Computed values

r2SCAN+rVV10 run on metal-ferroelectric-metal stack of (001)-oriented Pca2_1 Hf0.5Zr0.5O2 and Si-terminated CoSi2(001) at zero bias, 8 cation planes thick, ordered alloy, fluorite-type CoSi2 strained to fit the film, abrupt single-domain model, polarization counted from cubic fluorite, with 1 O added for each outermost cation at its top interface, polarized toward the top interface, planes counted from the interface that the polarization points away from (remark: not checked against measurements; the electrode is strained by up to 5.1%; an electrode reconstructed) finished: density of states at the Fermi level in cation plane 7 = 0.0015 per eV per cation, density of states at the Fermi level in cation plane 8 = 0.012 per eV per cation
r2SCAN+rVV10 run on a shorted capacitor of wurtzite Al0.67Sc0.33N (0001) between W(110) electrodes, 8 cation planes thick, ordered alloy with zigzag chains of the rarer cation, bcc W strained to fit the film, abrupt single-domain model, with 1/3 N removed for each outermost cation at its top interface, polarized toward the top interface, planes counted from the interface that the polarization points away from (remark: not checked against measurements) finished: density of states at the Fermi level in cation plane 7 = 0.024 per eV per cation, density of states at the Fermi level in cation plane 8 = 0.090 per eV per cation
r2SCAN+rVV10 run on a shorted capacitor of tetragonal (P4mm) PbTiO3 (001) on SrO-ended SrRuO3(001) and under Al(001), 17 cation planes thick, ending in TiO2, cubic perovskite SrRuO3 and fcc Al strained to fit the film, abrupt single-domain model, polarized away from the top interface, planes counted from the interface that the polarization points away from (remark: not checked against measurements; an electrode reconstructed) finished: density of states at the Fermi level in cation plane 7 = 0.22 per eV per cation, density of states at the Fermi level in cation plane 8 = 0.0024 per eV per cation, density of states at the Fermi level in cation plane 9 = 0.21 per eV per cation, density of states at the Fermi level in cation plane 10 = 0.0028 per eV per cation, density of states at the Fermi level in cation plane 11 = 0.27 per eV per cation, density of states at the Fermi level in cation plane 12 = 0.0040 per eV per cation
r2SCAN+rVV10 run on (001)-oriented polar orthorhombic ZrO2 (space group Pca2_1) between short-circuited (110)-oriented aluminum electrodes, 8 cation planes thick, fcc Al strained to fit the film, abrupt single-domain model, polarization counted from cubic fluorite, polarized from bottom to top, with one O moved from the film's outermost layer into the electrode at the bottom interface, one per 80 Å², neutral cell, planes counted from the interface that the polarization points away from (remark: not checked against measurements; the electrode is strained by up to 6.5%; an electrode reconstructed) finished: density of states at the Fermi level in cation plane 7 = 0.026 per eV per cation, density of states at the Fermi level in cation plane 8 = 0.20 per eV per cation